Computed values

Crystal  System  Theory  Remark  Work function of the uncoated surface [eV]
bare Cu(100) substrate  ordered monolayer of the thiol C11H24OS (R-SH → RS* + ½ H2, R = 11-hydroxyundecyl), 5.26 molecules/nm², 2 per cell  optB88-vdW on rev-vdW-DF2 geometries  not checked against measurements; noisy by about 0.05 eV  4.85